unpassivated silicon (100) in the p(2×2) tilted-dimer structure, Si atom (bonded to N and 3 C; one of 2 alike) of intact adsorbed SiMe3(NHSiMe3), coverage 0.85 per nm² by PBEsol ΔSCF on r²SCAN+rVV10 geometries (remark: its lab check passed, but had no case like this; at best metastable, as a reacted form is lower) → Si 2p3/2 core-electron binding energy (CEBE) from the adsorbate-free substrate's vacuum level on a scale anchored to one measured line 106.53 eV, Si 2p3/2 binding energy shift relative to the substrate peak 2.19 eV
amorphous SiO₂ bearing 4.1 OH groups per square nanometer, Si atom (in C6H16NSi; bonded to 2 H and N, and to O of the surface) of reacted SiH3(NiPr2) (split into C6H16NSi (on O) and H (on Si)), coverage 0.69 per nm² by r²SCAN ΔSCF on r²SCAN+rVV10 geometries (remark: its lab check passed, but had no case like this; one small patch, and a learned potential made the glass; the surface is metastable, as it has a lower form; other products may be lower) → Si 2p3/2 core-electron binding energy (CEBE) from the adsorbate-free substrate's vacuum level on a scale anchored to one measured line 107.51 eV, Si 2p3/2 binding energy shift relative to the substrate peak -1.35 eV, initial-state Si 2p3/2 chemical shift referenced to the substrate signal -1.15 eV, Si 2p3/2 final-state shift vs. the substrate line -0.20 eV